crystal	system	method	remark	Ga 2p BE shift vs. mean Ga BE of the defect-free film [eV]
amorphous GaZnO_x (Ga/Zn = 1/1)	Ga atom (with a share of the trapped electrons; neighbours O at 1.91, 1.92 and 2.05 Å; nearest metal Zn at 2.42 Å; 4.29 Å from the defect) at interstitial H (charge -1; as a hydroxyl; nearest metals Zn at 2.4 Å, Zn at 2.5 Å, Ga at 2.6 Å, Ga at 2.7 Å and Zn at 2.7 Å)	LAK ΔSCF on r2SCAN geometries	not checked against measurements; a learned potential made the glass; metals trap two of the electrons; includes a lasting rearrangement of the glass; without the cell's charged background, about 0.2 eV higher per unit of positive charge	-0.54